Formula, Symmetry, System, Theory, Remark, Result
single interstitial Co atom in a-Si3N4, -, "q = +1, EF = Eg/2 above the VBM, average of the lowest-energy sites of all cells", PBEsol on r²SCAN geometries, not checked against measurements; a learned potential made the glass; the guest binds to a flaw of the glass in some cells, solution energy (against bulk Co) 1.99 eV; solution energy (against a free Co atom) -3.83 eV
α-cristobalite SiO2(101) with 4.9 single silanols per nm², -, "surface O atom (bonded to H and Si, and to Mg of the adsorbate; level with the adsorbate-free surface's top heavy atom) beside the adsorbed product of the step O-Mg(C5H5)* + H2O → O-Mg(OH)* + CpH (earlier: MgCp2 binds at O-H and loses Cp as CpH), coverage 0.61 per nm²", PBEsol ΔSCF on r²SCAN+rVV10 geometries, "its lab check passed, but had no case like this; the product may have lower forms", "core-level O 1s binding energy (from the vacuum level of the adsorbate-free surface, calibrated to one measured line) 539.86 eV; core-level O 1s binding-energy shift (relative to the substrate's own line) 1.91 eV"
clean Rh(111), -, "surface Rh atom (bonded to H and 9 Rh, and to C of the adsorbate; 0.1 Å above the adsorbate-free surface's top heavy atom) beside reacted ZnEt2 (split into C2H5Zn (on Rh) and C2H5 (on Rh)), surface concentration Γ = 1.01 nm⁻²", r²SCAN on r²SCAN+rVV10 geometries, other products may be lower, "Bader charge of Rh (ground state) 0.03 e; Bader charge of Rh (with the core hole, counting its charge) -0.09 e"
amorphous InGaZnO4 (cooled at 270 K/ps), -, "O atom (bonded to 2 Ga and 2 Zn; 3.79 Å from the defect) at an O vacancy (charge +2; the missing O was bonded to 1 Ga and 2 Zn; nearest metals Ga at 2.0 Å, Ga at 3.0 Å, Zn at 3.0 Å, Zn at 3.0 Å and Ga at 3.1 Å)", LAK on r²SCAN geometries, such values missed their lab check; a learned potential made the glass; includes a lasting rearrangement of the glass, quadrupole coupling C_Q of ¹⁷O -2.80 MHz
Br in place of one Pd atom in the top plane of the Pd(111) surface, -, Br relaxes off the site, RPBE on rescaled rev-vdW-DF2 geometries, the same calculation in rev-vdW-DF2 missed its lab check on pure metals, "substitution energy (Br taken from gaseous HBr minus ½ H2, Pd returned to solid Pd) -0.11 eV; segregation energy (from the like site 4.5 Å deep, negative if this site is favored) -2.07 eV"
a-HfO2 with a surface OH coverage of 6.7 per nm², -, "reaction O-H* + HfCl4 → O-HfCl3* + HCl at a full inhibitor layer of butylamine (bound by BuNH2 + OH* → C4H10N* + H2O; 4.2 per nm²), 1.19 nm² supercell", ωB97M-V//r²SCAN+rVV10, "not checked against measurements; from a constrained structure, not a true saddle; one patch of a glass that a learned potential made; the top may be a constrained point on the way into the layer", "transition-state energy (relative to the separated reactants) -0.51 eV; shift of the transition-state energy by the inhibitor (inhibited less uninhibited surface, each at its best site) 1.10 eV"
the transition state of the gas-phase addition WOCl4 + NH3 → W(NH2)(OH)Cl4, -, singlet path, ωB97X-D3(BJ), -, H-N distance (breaking bond) 1.58 Å; H-N Mayer bond order (breaking bond) 0.20; W-N distance (forming bond) 2.15 Å; W-N Mayer bond order (forming bond) 0.81; H-O distance (forming bond) 1.06 Å; H-O Mayer bond order (forming bond) 0.70
alpha-Al2O3, R-3c, "Mg on Al's site, in its lowest form at each charge", DD-r²SCAN, not checked against measurements, "lowest principal value of the elastic dipole (positive if it expands the crystal) (charge -1, Fermi level at the valence band top) 1.5 eV; middle principal value of the elastic dipole (positive if it expands the crystal) (charge -1, Fermi level at the valence band top) 11.1 eV; highest principal value of the elastic dipole (positive if it expands the crystal) (charge -1, Fermi level at the valence band top) 11.1 eV"